Calculated properties

yttrium rhodium silicide (Y2Rh3Si) [R-3m, #166], compare: mixture | PBE against the same mixture | PBE energy relative to the mixture of competing phases: 13 meV atom⁻¹
rubidium lithium beryllium fluoride (RbLiBeF4) [P6_3, #173] | evGW0 from r2SCAN | evGW0 direct band gap: 12.67 eV